clean (110) surface of molybdenum, reaction Hf(OtBu)4 → C16H35HfO4* + H* (by C-H scission; Hf(OtBu)4 = tetrakis(tert-butoxo)hafnium), 1.54 nm² periodic slab model
functional: RPBE//r2SCAN+rVV10
remark: r2SCAN+rVV10 missed its lab check on barriers
energy barrier with respect to the adsorbed state: 0.23 eV
saddle-point energy relative to the isolated reactants: 1.97 eV

Si(111), with one H on each top Si atom, etch step (*Si)GeH2(OH) → *SiH + GeH(OH)(g) (GeH(OH) leaving), 1.15 nm² cell
functional: RPBE//r2SCAN+rVV10
remark: r2SCAN+rVV10 missed its lab check on barriers
reaction barrier height: 1.39 eV
E$_a$,rev (from adsorbed products): 0.42 eV
maximum energy increase from any state to any later state along the reaction path, counting desorption: 1.39 eV

B-doped silica glass with B/Si = 4/15 (simulated as Si$_{30}$B$_8$O$_{72}$), reaction B-O + NH3 → B-NH2 + H-O of one molecule with one B-O bond, at a representative 1.36 Å B–O bond, attacked B coordinated by 3 O, leaving O by 1 B and 1 Si, B–O–Si angle 145°
functional: r2SCAN+rVV10
remark: barely checked against measurements; the glass is a bond-switching model; other bonds change too; probably about 0.2 eV too low, to judge by coupled cluster on molecules; includes the molecule's move from another atom, where it may react more easily
energy barrier relative to the most stable pre-reaction complex at the bond: 1.82 eV

Si0.5Ge0.5(100), with OH on each dimer's Si and H on its Ge, on alternate sides of the row, reaction O-H* + SiMe3(NMe2) → O-SiMe3* + HNMe2 (SiMe3(NMe2) = (dimethylamino)trimethylsilane), 1.22 nm² periodic slab model
functional: r2SCAN+rVV10
remark: this method missed its lab check on barriers; one random arrangement of the alloy
energy barrier with respect to the adsorbed state: 0.49 eV
saddle-point energy relative to the isolated reactants: -0.38 eV

H-terminated Si$_{0.75}$Ge$_{0.25}$(001)-(2×1) apart from the reaction site, pseudomorphically strained to Si (−1.0%), reaction SiH2Cl2(g) → SiH2Cl* + Cl* (dissociative adsorption) at the two atoms of one dimer (bare Si and bare Si), 2.36 nm² simulation cell
functional: HSE06-D3(BJ)//r2SCAN+rVV10
remark: r2SCAN+rVV10 missed its lab check on barriers; one random arrangement of the alloy
activation energy with respect to the adsorbed reactant: 0.02 eV
energy of the transition state above the separated reactants: -0.50 eV
backward reaction barrier: 2.06 eV
overall reaction barrier, maximum energy rise from any state to a subsequent state: 0.02 eV

non-crystalline SiO$_2$ with 4.1 surface OH groups per square nanometer, reaction O-H* + Ge2H6 → O-GeH2(GeH3)* + H2, 1.45 nm² periodic slab model
functional: r2SCAN+rVV10
remark: this method missed its lab check on barriers; one patch of a glass that a learned potential made; the slab has a lower form
energy barrier with respect to the adsorbed state: 1.74 eV
saddle-point energy relative to the isolated reactants: 1.21 eV

NiAl(110), terrace coverage 1.1 Cl/nm², etch step *NiCl + *Cl → NiCl2(g) (the Ni is an adatom, and takes Cl from the terrace), in-plane supercell area: 0.92 nm2
functional: rev-vdW-DF2//r2SCAN+rVV10
remark: not checked against measurements; the saddle may be that of another motion
barrier height: 0.10 eV

hydroxylated m-HfO$_2$($\bar{1}$11), OH_t = 2.3 nm⁻² and OH_br = 2.3 nm⁻² (t = terminal, br = bridging), reaction O-H* + Hf(MeCp)2Me(OMe) → O-Hf(MeCp)2Me* + MeOH (first ligand exchange), 1.31 nm² simulation cell
functional: r2SCAN+rVV10
remark: this method missed its lab check on barriers; a lower path may exist
activation energy with respect to the adsorbed reactant: 0.61 eV
energy of the transition state above the separated reactants: -0.98 eV
backward barrier from an intermediate: 0.37 eV
energetic span δE, max(E$_j$ − E$_i$) with state j after state i, desorption included: 0.61 eV

model native oxide of W: a-WO$_3$, 4.1 OH nm⁻², reaction EtOH → OEt* + H* (by O-H scission; EtOH = ethanol), 1.46 nm² periodic slab model
functional: HSE06-D3(BJ)//r2SCAN+rVV10
remark: r2SCAN+rVV10 missed its lab check on barriers; one patch of a glass that a learned potential made
energy barrier with respect to the adsorbed state: 1.17 eV
saddle-point energy relative to the isolated reactants: 0.30 eV

4H-SiC(11$\bar{2}$0), otherwise H-terminated, reaction C2H4(g) → C2H4* (addition to dangling bonds; one C atom bonds to the bare site) at a bare Si atom, H adsorbed on a neighbouring C atom, 1.07 nm² slab cell
functional: r2SCAN+rVV10
remark: this method missed its lab check on barriers; no saddle was found
forward barrier from the beginning of the reaction path: 0.00 eV

amorphous MoO$_3$ with 4.1 × 10¹⁴ OH/cm² (model of Mo native oxide), reaction Hf(OiPr)4 → Hf(OiPr)3* + OiPr* (Hf(OiPr)4 = tetraisopropoxohafnium), 1.46 nm² periodic slab model
functional: HSE06-D3(BJ)//r2SCAN+rVV10
remark: r2SCAN+rVV10 missed its lab check on barriers; from a constrained structure, not a true saddle; includes a rearrangement of the surface; one patch of a glass that a learned potential made
energy barrier with respect to the adsorbed state: 0.49 eV

Ge(111) with a full layer of Cl, one on each top Ge atom, etch step (*Ge)3GeCl + HCl(g) → (*Ge)2GeCl2 + *GeH (HCl breaking the Ge-Ge back bond), in-plane supercell area: 1.25 nm2
functional: rev-vdW-DF2//r2SCAN+rVV10
remark: r2SCAN+rVV10 missed its lab check on barriers
reaction barrier with respect to the adsorbed reactant: 2.41 eV
ΔE$_{TS}$ (relative to the separated reactants): 2.27 eV
backward reaction barrier: 1.09 eV
overall activation energy, taken as the largest climb from any state to a later one: 2.41 eV

Al$_2$O$_3$ in non-crystalline form, reaction Al-O + NH3 → Al-NH2 + H-O of one molecule with one Al-O bond, one typical bond, r = 1.77 Å, θ(Al–O–Al) = 115°/118° to it, nearest neighbors of attacked Al: 4 O, of leaving O: 3 Al
functional: r2SCAN+rVV10
remark: barely checked against measurements; a learned potential made the glass; other bonds change too; probably about 0.2 eV too low, to judge by coupled cluster on molecules; the search is unsure in glasses with a metal; includes the molecule's move from another atom, where it may react more easily; the attacked bond doesn't fully break; a higher saddle may lie on the way
energy barrier relative to the most stable pre-reaction complex at the bond: 1.38 eV

Si$_3$N$_4$(0001) (β phase, bare surface), etch step *NH2 + *NH → *N + NH3(g) (NH3 forming from NH2 and a neighbouring NH; once the site has reacted with 3 HF), in-plane supercell area: 1.50 nm2
functional: r2SCAN+rVV10
remark: not checked against measurements; the initial surface may have a lower form; the surface is metastable, as it has a lower form
barrier height: 1.05 eV
reverse activation barrier relative to the adsorbed products: 1.27 eV
highest overall barrier between any state and a later state, with the desorption step counted: 2.47 eV

non-crystalline TiO$_2$ with 4.1 surface OH groups per square nanometer, reaction C6H11O* + H* → C6H12O at a full inhibitor layer of 3-hexyne (bound by hexyne + H* → C6H11*; 2.7 per nm²), 1.46 nm² periodic slab model
functional: ωB97M-V//r2SCAN+rVV10
remark: r2SCAN+rVV10 missed its lab check on layers' densities and losses; one patch of a glass that a learned potential made
barrier height: 0.87 eV
E$_{rxn}$, adsorbed final state: 0.62 eV
ΔE$_{rxn}$ to the separated products: 2.22 eV
product desorption energy: 1.60 eV

clean C54-TiSi$_2$(001) surface, reaction MoO2Br2 → MoO2* + Br* + Br* (in which further bonds part too), 1.57 nm² periodic slab model
functional: rev-vdW-DF2//r2SCAN+rVV10
remark: r2SCAN+rVV10 missed its lab check on barriers; a lower path may exist; includes a rearrangement of the surface; its electronic state is in doubt; other bonds change too; the slab has a lower form
energy barrier with respect to the adsorbed state: 0.15 eV